DFT results

PBEsol predicts that Bi2AlFeO6 (R3) has a magnetic moment of 0.50 μ_B/atom.

LDA gives half-Heusler MnNiSb (F-43m) a magnetic moment of 1.33 μ_B/atom. Measurements on MnNiSb (F-43m) find a saturation moment per atom of 1.33 μB (C1_b half-Heusler).

PBE gives magnetite (Fe3O4) (Fd-3m) (on the lattice of Ga3O4) a magnetic moment of 1.99 μ_B/atom. Experimentally, unstrained Fe3O4 (spinel, Fd-3m) has a saturation moment per atom of 0.576 μB.

PBE predicts that CoRh (Fd-3m) has a magnetic moment of 1.11 μ_B/atom.

PBE+U gives Mn2Sb2Fe2O9 (P21/c) a magnetic moment of 0.00 μ_B/atom.

mBJ predicts that CoCdF4 (Cmmm) (constrained to the MgCoF4 lattice) has a magnetic moment of 0.50 μ_B/atom.

vdW-DF-cx predicts that ZnMnO2 (P-6m2) (remark: not the ground state) has a magnetic moment of 1.24 μ_B/atom.

r2SCAN gives V4CaO7 (C2/c) a magnetic moment of 0.67 μ_B/atom.

PBE gives WVN2Se2 (P4/mmm) (-1.5% isotropic strain within the (001) plane) a magnetic moment of 0.16 μ_B/atom.

PBEsol predicts that Mn2NCl (P-4m2) has a magnetic moment of 1.27 μ_B/atom.

LDA predicts that NiCo5Ge3Si3 (Imm2) has a magnetic moment of 0.12 μ_B/atom.

PBE gives Mn3S4 (Fd-3m) a magnetic moment of 0.43 μ_B/atom.

PBE+U predicts that Ni2Hg2OF6 (Fd-3m) has a magnetic moment of 0.00 μ_B/atom.

LDA predicts that rutile VO2 (P42/mnm) has a magnetic moment of 0.28 μ_B/atom.

r2SCAN gives 1T-CrSe2 a magnetic moment of 0.77 μ_B/atom.

PBEsol predicts that CuCo2 (I4/mcm) has a magnetic moment of 1.12 μ_B/atom.

RPBE gives VTiHfN3 (C2/c) a magnetic moment of 0.19 μ_B/atom.

PBEsol predicts that LiNbO3-type SnMnO3 (+1% isotropic strain within the (0001) plane) has a magnetic moment of 0.00 μ_B/atom.

PBE gives Al5Co3Ni2 (P-6m2) a magnetic moment of 0.55 μ_B/atom.

LDA predicts that layered MnLi2O3 (+3% isotropic strain within the (001) plane) has a magnetic moment of 0.00 μ_B/atom.

PBEsol predicts that AlCo (P63/mmc) (ferromagnetic configuration) has a magnetic moment of 0.28 μ_B/atom.

AM05 predicts that Sc2RuBiO6 (R3) (constrained to the BiRuFe2O6 lattice) has a magnetic moment of 0.10 μ_B/atom.

r2SCAN predicts that SbFeO3 (R3c) (antiferromagnetic order between adjacent (0001) planes) has a magnetic moment of 0.00 μ_B/atom.

PBE gives Ru2SrBaO6 (P4/mmm) (-4.5% isotropic strain within the (001) plane) (remark: doubtful) a magnetic moment of 0.16 μ_B/atom.